First-principles data

- p(2×2) buckled-dimer model of the bare Si0.5Ge0.5(100) surface, recoil ejection of Ge from the surface, 0 K, 1.22 nm² cell, one trajectory: Ge kicked outward along the normal with 9.73 eV, 3 Ge-Ge and 1 Ge-Si bonds to the surface, 1.50 Å below the topmost atom: r²SCAN molecular dynamics normal component of the Ge kinetic energy after 92.29 fs 2.75 eV, normal component of the Ge kinetic energy after 112.6 fs 1.91 eV, normal component of the Ge kinetic energy after 136.05 fs 1.29 eV, normal component of the Ge kinetic energy after 167.85 fs 0.87 eV, normal component of the Ge kinetic energy after 199.64 fs 0.72 eV